Calculated properties

DD-PBE0 on HSE06 geometries predicts that the Zn_Al–Mg_Al pair in α-Al2O3 [R-3c, rhombohedral] (charge -1, spin 1/2, about C1 symmetry, nucleus: Al with 6 O at 1.86 to 1.97 Å, 1.86 Å from the atom with the most spin) (remark: HSE06, which gave the structure, may spread the hole too far; the isotropic part lacks core polarization) has an isotropic ²⁷Al hyperfine coupling a of -16.9 MHz and an axial ²⁷Al hyperfine coupling b (A∥ = a + 2b) of 0.93 MHz.
PBEsol on HSE06 geometries predicts that a vanadium-on-Al substitution in 2H-AlN (charge -1, spin 3/2, about C1 symmetry, nucleus: Al with 4 N at 1.83 to 1.91 Å, 3.12 Å from the atom with the most spin) (remark: the isotropic part lacks core polarization) has an isotropic ²⁷Al hyperfine coupling a of 10.7 MHz and an axial ²⁷Al hyperfine coupling b (A∥ = a + 2b) of 0.45 MHz.